First-principles data

Formula  Symmetry  Theory  Cell volume per atom [Å³/atom]
NiZr3S6  P-31c  r²SCAN  19.7
LaAuBi2  P4/nmm  r2SCAN+rVV10  27.6